crystal & system & theory & remark & normal-component kinetic energy of the leaving fragment at 13.03 fs [eV] & normal-component kinetic energy of the leaving fragment at 23.82 fs [eV] & normal-component kinetic energy of the leaving fragment at 38.51 fs [eV] & normal-component kinetic energy of the leaving fragment at 54.97 fs [eV] & normal-component kinetic energy of the leaving fragment at 72.49 fs [eV] & normal-component kinetic energy of the leaving fragment at 98.27 fs [eV] \\
\hline
bare a-HfO$_{2}$ & recoil ejection of Hf from the surface, kick along the outward normal to the Hf atom, which has 5 Hf-O bonds to the surface and lies 1.85 Å below the highest atom, 1.19 nm² cell at 0 K, one trajectory after a recoil of 19.41 eV, the departing fragment being the kicked atoms with any ligands that hung on them, less any that have broken away & r²SCAN molecular dynamics & may be off, as the trajectory didn't conserve energy well; a learned potential made the glass & 17.27 & 14.29 & 10.13 & 6.87 & 5.14 & 2.23 \\